Computed values

## Au2In intermetallic in I4/mcm, (101) surface plane, 13.6 Å thick
HSE06 results
work function: 4.57 eV

## barium titanium nickel arsenide (BaTiNiAs2), thin film exposing the (100) face, thickness ≈ 12 Å, Zr substituted for the outermost Ti
PBEsol results
net magnetic moment: 0.05 μB/atom

## In2NP in Cm
r2SCAN results
lattice constant a: 14.27 Å
lattice constant b: 3.853 Å
lattice constant c: 9.161 Å

## NiV2S4 in C2/m, (010) surface, 6.3 Å film
HSE06 results
calculated band gap: 0.00 eV

## InGaAsSb in P-4m2, neutral Cu in an interstitial position, 32-site supercell, all Δμ = 0 relative to the elemental phases
WC results
remark: doubtful: it includes the strain energy of another functional's geometry
formation energy: 1.15 eV

## La5Cu4Zn intermetallic in P4/mmm
PET-OMat-S (machine-learned potential) results
bulk modulus: 51 GPa

## NbWS3Se, Sb-for-Se substitution in a sheet, 1-in-6 replacement
r2SCAN-L results
remark: doubtful
work function: 5.80 eV

## D03-ordered Fe3Al
AM05 results
density of states within about 0.4 eV of the Fermi level: 1.014 states/eV per atom
spin polarisation near the Fermi level: -37.32 %
largest spin moment on one atom: 2.399 μB
experiment: ordered moment = 2.14 μB (ordered bcc, for Fe, Fe site with eight Fe neighbours)

## rhombohedral graphite (C), Li on a lattice site, 1-in-64 replacement
vdW-DF-C09 results
remark: doubtful: the moment doesn't fit the electron count, so bands are partly filled on this k-mesh
net spin moment of the cell: 2.443 μB
largest spin moment on one atom: 0.542 μB

## cobalt nickel silicide (CoNi3Si4) in R3, neutral Ni-on-Si antisite (next to 2 Co, 5 Ni and 6 Si), supercell of 32 atoms
r2SCAN results
mean outward shift of the defect site's first shell of neighbours: 0.001 Å
largest shift of a host atom: 0.184 Å

## HfRhPtZn intermetallic in I-4m2, Ga-for-Pt substitution, 1-in-8 replacement
r2SCAN+rVV10 results
density of states within about 0.4 eV of the Fermi level: 0.345 states/eV per atom

## LaRu2In2B in P4/mmm, P substituting for B, 1 in 4
r2SCAN results
density of states within about 0.4 eV of the Fermi level: 0.444 states/eV per atom

## lanthanum scandium oxide (La3ScO6) in Amm2, (010) surface plane, 9.3 Å thick
HSE06 results
electron affinity: 1.56 eV

## TiNbAl intermetallic in P6_3/mmc
MACE-MPA-0 (machine-learned potential) results
shear modulus (Hill average): 73.84 GPa
Young's modulus (Hill average): 192.6 GPa
elastic constant C11: 277.0 GPa
elastic constant C12: 132.0 GPa
elastic constant C13: 87.47 GPa
elastic constant C33: 304.3 GPa

## MnFe2Ga in Immm, (010) surface, 4.0 Å film
PBEsol+SOC results
work function: 4.45 eV

## magnesium cadmium zinc selenide (MgCdZnSe3) in Imm2, (010) surface plane, 8.3 Å thick
SCAN+rVV10 results
remark: doubtful: it includes the strain energy of another functional's geometry
surface energy: 0.51 J/m2